Simulation summary

SrCdF4 in I41/a by r²SCAN -> average volume of strontium atoms by Bader partitioning 15.9 Å^3, average volume of cadmium atoms by Bader partitioning 14.2 Å^3, average volume of fluorine atoms by Bader partitioning 14.2 Å^3
tetragonal Mg5In4 in I4/mmm by r²SCAN -> average volume of magnesium atoms by Bader partitioning 10.3 Å^3, average volume of indium atoms by Bader partitioning 38.7 Å^3
monoclinic ScHf5 in Cm by r²SCAN -> average volume of scandium atoms by Bader partitioning 13.2 Å^3, average volume of hafnium atoms by Bader partitioning 24.4 Å^3
monoclinic Rb2CuCoCl6 in C2/m by r2SCAN+U -> average volume of rubidium atoms by Bader partitioning 26.7 Å^3, average volume of copper atoms by Bader partitioning 11.1 Å^3, average volume of cobalt atoms by Bader partitioning 10.7 Å^3, average volume of chlorine atoms by Bader partitioning 28.0 Å^3
tetragonal Hf5FeRu4 in P4/mmm by r²SCAN -> average volume of hafnium atoms by Bader partitioning 13.0 Å^3, average volume of iron atoms by Bader partitioning 17.2 Å^3, average volume of ruthenium atoms by Bader partitioning 20.8 Å^3
orthorhombic Cr2O2ClF in Pmm2 by r2SCAN+U+rVV10 -> average volume of chromium atoms by Bader partitioning 8.1 Å^3, average volume of oxygen atoms by Bader partitioning 11.8 Å^3, average volume of chlorine atoms by Bader partitioning 25.8 Å^3, average volume of fluorine atoms by Bader partitioning 14.3 Å^3
Sr5Pd2Ga in I4/mcm by r²SCAN -> average volume of strontium atoms by Bader partitioning 24.4 Å^3, average volume of palladium atoms by Bader partitioning 38.8 Å^3, average volume of gallium atoms by Bader partitioning 61.0 Å^3
monoclinic BaPbMgTe3 in P21/m by r2SCAN+rVV10 -> average volume of barium atoms by Bader partitioning 29.7 Å^3, average volume of lead atoms by Bader partitioning 28.0 Å^3, average volume of magnesium atoms by Bader partitioning 7.3 Å^3, average volume of tellurium atoms by Bader partitioning 50.9 Å^3
orthorhombic C16H20S2 in C2221 by r2SCAN+rVV10 -> average volume of carbon atoms by Bader partitioning 8.4 Å^3, average volume of hydrogen atoms by Bader partitioning 6.7 Å^3, average volume of sulfur atoms by Bader partitioning 26.9 Å^3
tetragonal In3AlSb4 in I-42m by r2SCAN+rVV10 -> average volume of indium atoms by Bader partitioning 27.3 Å^3, average volume of aluminum atoms by Bader partitioning 10.5 Å^3, average volume of antimony atoms by Bader partitioning 43.2 Å^3
monoclinic Ta2Nb2C3 in C2/m by r²SCAN -> average volume of tantalum atoms by Bader partitioning 12.7 Å^3, average volume of niobium atoms by Bader partitioning 14.0 Å^3, average volume of carbon atoms by Bader partitioning 11.3 Å^3
Nb6MoCr in I4/mmm by r²SCAN -> average volume of niobium atoms by Bader partitioning 17.1 Å^3, average volume of molybdenum atoms by Bader partitioning 19.1 Å^3, average volume of chromium atoms by Bader partitioning 14.6 Å^3
tetragonal V4WMn5 in P4/mmm by r²SCAN -> average volume of vanadium atoms by Bader partitioning 11.4 Å^3, average volume of tungsten atoms by Bader partitioning 17.0 Å^3, average volume of manganese atoms by Bader partitioning 14.0 Å^3
tetragonal V4MoFe in P4/mmm by r²SCAN -> average volume of vanadium atoms by Bader partitioning 11.8 Å^3, average volume of molybdenum atoms by Bader partitioning 17.6 Å^3, average volume of iron atoms by Bader partitioning 15.2 Å^3
orthorhombic Pd14AuIn in Amm2 by r²SCAN -> average volume of palladium atoms by Bader partitioning 15.3 Å^3, average volume of gold atoms by Bader partitioning 17.4 Å^3, average volume of indium atoms by Bader partitioning 13.9 Å^3
orthorhombic CaGa2S4 in Fddd by r²SCAN -> average volume of calcium atoms by Bader partitioning 14.3 Å^3, average volume of gallium atoms by Bader partitioning 12.1 Å^3, average volume of sulfur atoms by Bader partitioning 28.8 Å^3
orthorhombic La2NiPdSi4 in Amm2 by r²SCAN -> average volume of lanthanum atoms by Bader partitioning 21.0 Å^3, average volume of nickel atoms by Bader partitioning 14.9 Å^3, average volume of palladium atoms by Bader partitioning 20.2 Å^3, average volume of silicon atoms by Bader partitioning 18.4 Å^3
cubic La3YN4 in Pm-3m by r²SCAN -> average volume of lanthanum atoms by Bader partitioning 19.3 Å^3, average volume of yttrium atoms by Bader partitioning 14.9 Å^3, average volume of nitrogen atoms by Bader partitioning 17.3 Å^3
La6Pt3Te in P21/m by r²SCAN -> average volume of lanthanum atoms by Bader partitioning 27.2 Å^3, average volume of platinum atoms by Bader partitioning 37.3 Å^3, average volume of tellurium atoms by Bader partitioning 45.0 Å^3
CuFeSe4 in P21/c by r²SCAN -> average volume of copper atoms by Bader partitioning 12.5 Å^3, average volume of iron atoms by Bader partitioning 11.4 Å^3, average volume of selenium atoms by Bader partitioning 22.9 Å^3
monoclinic SrNiPuO6 in C2/c by r2SCAN+U -> average volume of strontium atoms by Bader partitioning 17.6 Å^3, average volume of nickel atoms by Bader partitioning 7.7 Å^3, average volume of plutonium atoms by Bader partitioning 13.1 Å^3, average volume of oxygen atoms by Bader partitioning 14.9 Å^3
tetragonal Ru2Zn2P in P4/mbm by r²SCAN -> average volume of ruthenium atoms by Bader partitioning 16.2 Å^3, average volume of zinc atoms by Bader partitioning 12.4 Å^3, average volume of phosphorus atoms by Bader partitioning 14.8 Å^3
C12H22BN in P21 by r2SCAN+rVV10 -> average volume of carbon atoms by Bader partitioning 7.9 Å^3, average volume of hydrogen atoms by Bader partitioning 7.1 Å^3, average volume of boron atoms by Bader partitioning 3.0 Å^3, average volume of nitrogen atoms by Bader partitioning 8.2 Å^3
tetragonal PdPtCuSn in I-4m2 by r²SCAN -> average volume of palladium atoms by Bader partitioning 16.0 Å^3, average volume of platinum atoms by Bader partitioning 19.1 Å^3, average volume of copper atoms by Bader partitioning 11.5 Å^3, average volume of tin atoms by Bader partitioning 15.0 Å^3
tetragonal La2NbRh4As3 in P-4m2 by r²SCAN -> average volume of lanthanum atoms by Bader partitioning 20.6 Å^3, average volume of niobium atoms by Bader partitioning 15.3 Å^3, average volume of rhodium atoms by Bader partitioning 19.0 Å^3, average volume of arsenic atoms by Bader partitioning 18.4 Å^3
C16H10N4 in P-1 by r2SCAN+rVV10 -> average volume of carbon atoms by Bader partitioning 9.6 Å^3, average volume of hydrogen atoms by Bader partitioning 6.2 Å^3, average volume of nitrogen atoms by Bader partitioning 15.2 Å^3
tetragonal Zr5AgIn4 in P4/mmm by r²SCAN -> average volume of zirconium atoms by Bader partitioning 18.0 Å^3, average volume of silver atoms by Bader partitioning 23.1 Å^3, average volume of indium atoms by Bader partitioning 25.4 Å^3
rhombohedral Pb4SnPoS4 in R3m by r2SCAN+rVV10 -> average volume of lead atoms by Bader partitioning 25.1 Å^3, average volume of tin atoms by Bader partitioning 24.2 Å^3, average volume of polonium atoms by Bader partitioning 39.0 Å^3, average volume of sulfur atoms by Bader partitioning 28.2 Å^3
SrPt4Ga6 in P-6m2 by r²SCAN -> average volume of strontium atoms by Bader partitioning 17.6 Å^3, average volume of platinum atoms by Bader partitioning 22.7 Å^3, average volume of gallium atoms by Bader partitioning 13.8 Å^3
tetragonal Ti2NiZn in P4mm by r²SCAN -> average volume of titanium atoms by Bader partitioning 13.1 Å^3, average volume of nickel atoms by Bader partitioning 15.4 Å^3, average volume of zinc atoms by Bader partitioning 15.4 Å^3
orthorhombic Ce3ScO4Br4 in Amm2 by r2SCAN+rVV10 -> average volume of cerium atoms by Bader partitioning 18.4 Å^3, average volume of scandium atoms by Bader partitioning 10.4 Å^3, average volume of oxygen atoms by Bader partitioning 12.4 Å^3, average volume of bromine atoms by Bader partitioning 32.1 Å^3
orthorhombic Ca3InSb3 in Pnma by r2SCAN+rVV10 -> average volume of calcium atoms by Bader partitioning 15.5 Å^3, average volume of indium atoms by Bader partitioning 24.9 Å^3, average volume of antimony atoms by Bader partitioning 47.4 Å^3